First-principles data

We ran PET-OMAD-S+D3(BJ) (machine-learned potential) on GaAl2B3N6 (space group Amm2, No. 38) and found that its mean atomic volume is 9 Å^3/atom.

We ran MACE-MPA-0 (machine-learned potential) on W3Ti (space group Cmmm, No. 65) and found that its mean atomic volume is 16 Å^3/atom.

We ran PBEsol on Ni3GaN (space group Pm-3m, No. 221) and found that its mean atomic volume is 10 Å^3/atom.

When LaBiScAlO6 (space group I-4, No. 82) is calculated with PBEsol, the mean atomic volume is 12 Å^3/atom.

When AgCuIn (space group R3m, No. 160) is calculated with PBE, the mean atomic volume is 18 Å^3/atom.

When CuPt-type In0.5Al0.5P is calculated with PET-OMat-S (machine-learned potential), the mean atomic volume is 24 Å^3/atom.

When K3Sb2Cl9 (space group P321, No. 150) ((0001) biaxial strain, ε = -1.5%) is calculated with MACE-MPA-0 (machine-learned potential), the mean atomic volume is 34 Å^3/atom.

We ran PBE on ordered Sn0.375Si0.125Ge0.5 (space group P-43m, No. 215) and found that its mean atomic volume is 28 Å^3/atom.

We ran LDA on B2NAs (space group P3m1, No. 156) and found that its mean atomic volume is 9 Å^3/atom.

When In2TeS (space group Fmmm) is calculated with PBEsol, the mean atomic volume is 28 Å^3/atom.

When SrSnO2 (space group P4mm, No. 99) is calculated with LDA, the mean atomic volume is 16 Å^3/atom.

When TiWO5 (space group I4mm, No. 107) (pressure: 8 GPa) is calculated with PET-OMAD-S (machine-learned potential), the mean atomic volume is 16 Å^3/atom.